At the optB88-vdW//rev-vdW-DF2 level, the reaction ZrCpCl2* → ZrCl2* + (Cp)* on Al-terminated D023-ZrAl3(110) (remark: this method puts whole depositions too far uphill) shows a ΔE of reaction with adsorbates at infinite separation of 0.80 eV. According to harmonic transition-state theory on rev-vdW-DF2, the reaction Rh(EtCp)(chd)* → Rh(cyclo[C(CHCH3)CHCHCHCH])(chd)* + H* on Rh(100) (chd: 1,3-cyclohexadiene) (remark: this method missed its lab check on barriers; a bond is so stretched that an adsorbate may be little more than its pieces; an adsorbate's ring lies on the surface, and has nearly left its metal) has a base-10 logarithm of the per-site reverse rate constant in s⁻¹ at 300 °C and unit coverages of -16.7.